Simulation summary

Formula & Space group & Functional & Saturation magnetization [T] & Spin polarisation at the Fermi level [%] \\
\hline
AlZrPd2 & P4/mmm & r2SCAN & 0.084 & 0.0 \\